Calculated properties

Formula, System, Theory, Remark, log10 of the high-pressure-limit rate constant (cm³ molecule⁻¹ s⁻¹) at 100 °C, log10 of the high-pressure-limit rate constant (cm³ molecule⁻¹ s⁻¹) at 200 °C, log10 of the high-pressure-limit rate constant (cm³ molecule⁻¹ s⁻¹) at 300 °C, log10 of the high-pressure-limit rate constant (cm³ molecule⁻¹ s⁻¹) at 400 °C
gas-phase abstraction Ni(tmeda)Cl2 + CH3 → Ni(CH3N(CH2)CH2CH2N(CH3)CH3)Cl2 + CH4, tmeda: tetramethylethylenediamine, transition-state theory with Eckart tunneling on ωB97M-V//ωB97X-D3(BJ), not checked against measurements; spin-contaminated, -29.7, -26.6, -24.5, -22.9
reaction of AlCl3 with SiH4 to form Al(SiH3)Cl2 and HCl in the gas phase, -, transition-state theory with Eckart tunneling on CCSD(T)//ωB97X-D3(BJ), not checked against measurements, -36.2, -31.1, -27.8, -25.4
gas-phase abstraction Ru(C2H5)Cp(CO)2 + NH2 → Ru(C2H4)Cp(CO)2 + NH3, -, transition-state theory with Eckart tunneling on PBE0-D3(BJ)//ωB97X-D3(BJ), not checked against measurements, -14.0, -13.9, -13.8, -13.7
reaction of SiH3N(CH3)2 with SiH2Cl2 to form CH3N(CH3)SiH2SiHCl2 and H2 in the gas phase, -, transition-state theory with Eckart tunneling on CCSD(T)//ωB97X-D3(BJ), not checked against measurements, -47.7, -40.9, -36.4, -33.2
the gas-phase ligand exchange Rh(C2H4)2(acac) + Al(CH3)3 → Rh(C2H4)2(CH3) + Al(acac)(CH3)2, acac: acetylacetonate, transition-state theory with Eckart tunneling on PBE0-D3(BJ)//ωB97X-D3(BJ), "not checked against measurements; one step's saddle wasn't found in DFT; a far lower saddle may exist; overstated, as the saddle lies below the reactants", -9.5, -9.6, -10.2, -10.9
gas-phase ligand exchange Ir(EtCp)(chd) + AlH3 → IrH(chd) + AlH2(EtCp), "chd: 1,3-cyclohexadiene", transition-state theory with Eckart tunneling on ωB97M-V//ωB97X-D3(BJ), "not checked against measurements; in ωB97M-V at 300 °C it's limited by the products' separation, so only an upper bound", -29.9, -24.9, -21.7, -19.4
gas-phase protolysis Pt(MeCp)(CH3)3 + HI → Pt(MeCp)(CH3)2I + CH4, -, transition-state theory with Eckart tunneling on r2SCAN-D4//ωB97X-D3(BJ), the same calculation in ωB97M-V missed its lab check on rates, -24.2, -22.2, -20.8, -19.8
the gas-phase ligand exchange TiF4 + SiCl4 → TiClF3 + SiCl3F, -, transition-state theory with Eckart tunneling on CCSD(T)//ωB97X-D3(BJ), "not checked against measurements; its basis overbinds saddles with such heavy atoms, so the barrier is probably too low", -25.0, -22.7, -21.2, -20.1